Simulation summary

Crystal	Space group	System	Method	Remark	Result
CaZrNi2Sb2	R3m	-	SevenNet-l3i5 (machine-learned potential)	-	volume 20.7 Å³/atom
HfTi2C2N	I4mm	(110)-oriented surface, 6.6 Å thin film	r2SCAN+SOC	-	surface energy 1.55 J/m2
NiCu2Al2	-	(0001)-oriented film, thickness t ≈ 10 Å (ordered-cell indices), In substitution at the outermost Al sites	HSE12s	-	work function 3.64 eV
Ni3AgSn2Sb	Cm	(010) surface, 4.1 Å film	GAM	doubtful: it includes the strain energy of another functional's geometry	surface energy 0.71 J/m2
Cd5ZnSeTe5	Cm	Sb substituting for Te (site 1 of 5), 1 in 15	DFT-HSE06	-	theoretical widest gap near the Fermi level 1.065 eV; theoretical gap between filled and empty levels 0.000 eV
Sr3MnN3	Cmcm	neutral strontium vacancy defect (Vac_{Sr}) (site 2 of 2), 28-atom simulation cell	DFT-r2SCAN	-	net spin moment of the cell 0.001 μB; largest spin moment on one atom 1.431 μB
LuSeO3Cl	Pnma	(010)-oriented surface, 3.4 Å thin film	DFT-HSE06	-	surface energy 0.45 J/m2
La2Ru3Co	R-3m	neutral Ru-on-La antisite, 24-atom cell	DFT-PBEsol	-	density of states within about 0.4 eV of the Fermi level 1.387 states/eV per atom; spin polarisation near the Fermi level -14.85 %; net spin moment of the cell 3.252 μB; largest spin moment on one atom 1.073 μB